First-principles data

r2SCAN run on (11-23) Ta2Co3Ga surface in P63/mmc, No. 194 finished: γ_surf = 2.70 J m⁻²
r2SCAN run on Y2Sc2SnSiO in P4/nmm, No. 129 finished: ΔH_f = -1.54 eV per atom
r2SCAN run on (110) Cs2NaYBr6 surface in P21/c, No. 14 finished: γ_surf = 0.19 J m⁻²
r2SCAN run on (001) TiTaAl2 surface in Pmmn, No. 59 finished: γ_surf = 1.72 J m⁻²
r2SCAN run on La7YBi7IO32 in P1 finished: volume = 14.7 Å^3/atom
r2SCAN run on (40-1) V5O4 surface in C2/m, No. 12 finished: γ_surf = 1.38 J m⁻²
HSE06 run on CdZnS2 in I-42d, No. 122 finished: calculated smallest direct band-gap energy E_g,dir = 2.64 eV, calculated band-gap energy (incl. SOC) = 2.62 eV
r2SCAN run on BaSrWO5 in Pnma finished: volume = 14.4 Å^3/atom
r2SCAN+rVV10 run on Mg2Hg8SeS9 in P-4m2 finished: ΔH_f = -0.49 eV per atom
r2SCAN+rVV10 run on CdGaPS in R3m, No. 160 finished: crystal density = 4.57 g/cm^3, decomposition energy ΔE_d (compound minus competing phases) = 36 meV atom⁻¹, cohesion energy = 3.36 eV per atom
r2SCAN+rVV10 run on AlSi2P in R3m, No. 160 finished: net magnetic moment μ = 0.00 μB per atom
r2SCAN+rVV10 run on Cs2ZnSnSe4 in P42/mcm, No. 132 finished: volume = 30.7 Å^3/atom
an optimally tuned hybrid with spin-orbit coupling run on enargite-type copper(I) tetrathiophosphate finished: calculated electronic band gap = 2.36 eV
r2SCAN run on Pd3Pb in Pm-3m, (110) surface finished: WF = 4.28 eV
r2SCAN run on (10-10) Hf3O surface in R-3c, No. 167 finished: γ_surf = 2.13 J m⁻²
r2SCAN run on BiSnI5 in C2/m, No. 12 finished: r2SCAN electronic dielectric constant = 6.16
r2SCAN+rVV10 run on (100) RbSc3O5 surface in C2/m, No. 12 finished: γ_surf = 0.88 J m⁻²
r2SCAN+U run on CaMn2O4 marokite finished: crystal density = 4.64 g/cm^3, decomposition energy ΔE_d (compound minus competing phases) = -47 meV atom⁻¹ [experimental value: density = 4.64 g/cm³ (marokite, measured specific gravity)]
r2SCANh run on Ag2CdGeTe2Se2 in C2, No. 5 finished: volume = 29.1 Å^3/atom
HSE06 run on PbSn3Te4 in Pm-3m, No. 221 (remark: without spin-orbit coupling) finished: calculated electronic band gap = 0.24 eV
r2SCAN run on Mn2BiTe in P-6m2, No. 187 finished: modulus of elasticity in shear = 19 GPa, E = 51 GPa
r2SCAN run on Fe7Ni8Ge8 in F-43m finished: volume = 14.5 Å^3/atom
r2SCAN run on KHf2S4 in Pnma, No. 62 finished: volume = 21.6 Å^3/atom
r2SCAN run on (210) Ru4SnGe2Si surface in P1, No. 1 finished: γ_surf = 1.71 J m⁻²
r2SCAN+rVV10 run on In2TeS4 in I4/m, No. 87 finished: K_0 = 27 GPa
the study of adsorption in BEEF-vdW (on RPBE's structures) run on (100) Ti7WN8 surface in Fm-3m, No. 225 finished: Bayesian error estimate σ for the adsorption energy of hydrogen (BEEF-vdW) = 0.20 eV, Bayesian error estimate σ for the adsorption energy of nitrogen (BEEF-vdW) = 0.37 eV, BEEF-vdW ensemble standard deviation of E_ads(H) − E_ads(N) = 0.21 eV
r2SCAN run on (110) Ir2SnSb4Te surface in Pnnm, No. 58 (remark: may be polar) finished: γ_surf = 1.06 J m⁻²
r2SCAN run on Al7IrW12O48 in P1, No. 1 finished: K_0 = 50 GPa
r2SCAN run on Ac6TaO12 in R-3, No. 148 finished: ⟨γ⟩_Wulff = 0.60 J m⁻², relative area of the most exposed facet family in the Wulff construction = 80 %, flatness of the Wulff polyhedron = 1, Wulff shape elongation = 1.15, sphericity of the Wulff shape = 0.84, energy of formation of a 5 nm nanocrystal = -3.366 eV per atom
r2SCAN run on Ba3BeO4 in R-3c, (11-26) surface finished: γ_surf = 0.74 J m⁻²
r2SCAN run on Pd4GaAl4 in R-3m finished: ΔH_f = -0.79 eV per atom
r2SCAN run on (001) Pd2Cu surface in I4/mmm, No. 139 finished: γ_surf = 1.70 J m⁻²